Simulation summary

r2SCAN+rVV10 gives a free-standing (010) slab of monoclinic (P21/c) Hf0.5Zr0.5O2 with 6 cation layers (Hf planes alternating with Zr planes, H2O coverage: 1 per 27 Å² cell on each face) (remark: not checked against measurements; sensitive to the arrangement of H; the k-mesh can miss a band edge) an electron affinity from the bulk band edge for the surface with the higher vacuum level of 2.83 eV and an electron affinity (EA) based on the bulk conduction band edge, on the side where the vacuum level is lower of 2.60 eV.
one-shot HSE06 on r2SCAN+rVV10 orbitals and geometries predicts that a free-standing (001) film of 6 cation layers cut from tetragonal (P42/nmc) HfO2 (indexed on a 3.6 × 3.6 × 5.2 Å cell, bare) (remark: not checked against measurements; the k-mesh can miss a band edge) has an E_vac − E_CBM(bulk) averaged over both faces of 2.67 eV.
one-shot HSE06 on r2SCAN+rVV10 orbitals and geometries predicts that a freestanding (001)-oriented tetragonal ZrO2 (P42/nmc) thin film with a thickness of 6 cation layers (hkl in the 3.6 × 3.6 × 5.2 Å cell setting, 2 HF/26 Å² adsorbed on each face) (remark: not checked against measurements; it may have no barrier to the lower form; sensitive to the arrangement of H; only metastable; the k-mesh can miss a band edge) has an E_vac − E_CBM(bulk) averaged over both faces of 2.98 eV.